rhombohedral Co1 F6 Ga1 (R-3) | DFT (PBEsol) (remark: without LO-TO splitting) | ω_max(Γ) 614 cm⁻¹
monoclinic Cs4 S5 Se1 (Cm) | TM | calculated energy gap 1.4 eV
triclinic SO2 (sulfurous anhydride) (P1) | rVV10 | lowest optical phonon frequency at Γ (imaginary shown as negative) 51.08 cm⁻¹
rhombohedral Cd1 Se1 Te4 Zn4 (R3m), +2.4% biaxial strain in the (10-10) plane | DFT (r2SCAN) | volume per atom 29 Å^3/atom